First-principles data

| Compound | Symmetry | measured | Theory | Result |
|---|---|---|---|---|
| CaSb2S3O | Cm | - | HSE06 hybrid DFT | volume per atom 25.4 A^3/atom |
| Sr3Y2Ag2O5Se2 | I4/mmm | - | SevenNet-l3i5 (machine-learned potential) | bulk modulus 72 GPa |
| cesium triiodide | R-3m | CsI3 (orthorhombic, Pnma): density = 4.47 g/cm³ (298 K) | r2SCAN meta-GGA | cell parameter a 6.984 Å; c 13.85 Å; mass density 4.375 g/cm3; average distance from each atom to its closest neighbor 3.197 Å; mean I NN distance 2.932 Å |
| ordered LiNbSe1.5S0.5 | P3m1 | - | DFT (PBEsol) | elastic stiffness coefficient c13 38.76 GPa; elastic stiffness coefficient c33 114.5 GPa; elastic stiffness coefficient c44 47.94 GPa; Poisson's ratio (Hill) 0.216; polycrystalline P-wave velocity 5.094 km s⁻¹; isotropic aggregate V_S 3.066 km s⁻¹ |